compound & system & theory & remark & s-orbital spin population in the atom's PAW sphere [electrons] & p-orbital spin population in the atom's PAW sphere [electrons] & on-site d spin population (PAW sphere) [electrons] \\
\hline
am-InGaZnO4 & In atom (neighbours O at 2.12, 2.14, 2.19, 2.20, 2.22 and 2.33 Å; nearest metal In at 3.16 Å; 4.0 Å from the defect) at an O vacancy (charge +1; the missing O was bonded to 2 Ga and 1 Zn; nearest metals Ga at 1.8 Å, Ga at 1.8 Å, Zn at 2.4 Å, Ga at 3.9 Å and In at 3.9 Å) & HSE06 on r²SCAN geometries & a learned potential made the glass; this form is never the stable one in HSE06 & 0.000 & 0.000 & 0.000 \\